First-principles data

* NiCp(NO) adsorbed on Ni-terminated δ-Ni2Si(100) (axes b < a < c) precovered with 22.9 Ni per nm², periodic surface cell of 1.05 square nanometres: RPBE//rev-vdW-DF2 (remark: the same calculation in rev-vdW-DF2 missed its lab check on clean surfaces; an adsorbate's ring lies on the surface, and has nearly left its metal) change in adsorption energy relative to the clean surface (positive = weaker binding) -0.49 eV
* wurtzite GaN in P63mc, Mg_Ga-Li_Ga associate, charge -1, spin 1, about Cs symmetry, nucleus: Ga with 4 N at 1.90 to 1.96 Å, 3.93 Å from the atom with the most spin, mean of 2 alike: r2SCAN on HSE06 geometries ⁶⁹Ga quadrupole coupling constant 17.3 MHz, N↑ − N↓ in the atom's Voronoi cell -0.007 electrons
* clean Si(111)-(2×2) adatom–rest-atom surface, C atom (bonded to 3 H and O) of intact adsorbed MeOH, adsorbed at a surface density of 0.65 × 10¹⁴ per cm²: r2SCAN on r2SCAN+rVV10 geometries (remark: the real surface's full reconstruction is left out; less sure, as electrons probably drifted into a level that the hole pulls down) Bader charge of C with the core hole (hole charge included) -0.67 e, change in adsorbate Bader electron population from the ground state to the core-hole state (overestimates electron transfer) 0.29
* CH3O(a) → HCHO(a) + H(a) on HfN(100)-Hf/N: optB88-vdW//rev-vdW-DF2 (remark: not checked against measurements) reaction energy with each species adsorbed separately 0.20 eV
* CO-precovered Rh(111) (9.9 CO per nm²) with adsorbed HCHO, periodic surface cell of 1.01 square nanometres: r2SCAN+rVV10//rev-vdW-DF2 (remark: the same calculation in rev-vdW-DF2 missed its lab check on clean surfaces; the slab's lower magnetic state isn't used) adsorption energy E_ads (negative = bound) -1.05 eV, change in adsorption energy relative to the clean surface (positive = weaker binding) 0.35 eV
* polar orthorhombic (Pca21) Hf0.25Zr0.75O2 with Ba on 3.12% of the cation sites and compensating vacancies on 1.56% of the O sites, stress-free, one quasi-random Zr24Hf7BaO63 cell: r2SCAN+rVV10 volume per cation 34.03 Å3, average anion off-centring along the polar direction, relative to the fluorite sites 0.290 Å
* cubic La2O3 in Ia-3, W_La defect, 24d Wyckoff site, 6-fold oxygen coordination, average distance 2.45 Å, chemical potentials equal to those of the pure elements: r2SCAN with HSE06 band edges (remark: not checked against measurements) formation energy with the Fermi level at midgap 3.26 eV, preferred defect charge q with the electron chemical potential at mid-gap 3 e
* m-HfO2, Li_i-Sn_Hf associate, charge 0, spin 1/2, about C1 symmetry, nucleus: Sn with 6 O at 2.05 to 2.45 Å and 1 Li at 2.40 Å, part of the defect and with the most spin: r2SCAN on HSE06 geometries (remark: this charge is never the stable one; the isotropic part lacks core polarization) ¹¹⁹Sn isotropic hyperfine parameter -25425 MHz, ¹¹⁹Sn dipolar hyperfine coupling T (A∥ = a_iso + 2T) -106 MHz